* LiPtH2 (space group P4/mmm): PBEsol energy of formation -0.43 eV/atom
* MgIr2Ga intermetallic (space group Fm-3m, cubic): r2SCAN energy of formation -0.51 eV/atom
* ZrAu4 (space group I4/m): r2SCAN energy of formation -0.45 eV/atom
* Mg5Pd8Pt11 intermetallic (space group P4/mmm, tetragonal): r2SCAN energy of formation -0.48 eV/atom
* potassium aluminum fluoride (K3AlF6) (space group P2_1/c, monoclinic), non-spin-polarized: r²SCAN+rVV10 energy of formation -3.47 eV/atom; vs measured: K3AlF6 (I41/a): formation enthalpy -795 kcal/mol (298 K)
* K3MgGa8 (space group I-4m2): PBEsol energy of formation -0.11 eV/atom
* Lu3SbO6 (space group R3, rhombohedral): r²SCAN+rVV10 energy of formation -3.17 eV/atom
* ScMo6S8 (space group R-3): r²SCAN+rVV10 energy of formation -1.00 eV/atom
* barium magnesium cobalt hydride (BaMg2CoH8) (space group P-3m1, trigonal): r²SCAN+rVV10 energy of formation -0.42 eV/atom
* potassium nickel telluride (K2NiTe) (space group Cmcm, orthorhombic): r²SCAN+rVV10 energy of formation -0.46 eV/atom
* NdInO3 (space group Pnma): r2SCAN energy of formation -2.75 eV/atom
* Ba6(Te2O6)(TeO3)2Br4 (space group C2/m, monoclinic): r²SCAN+rVV10 energy of formation -2.29 eV/atom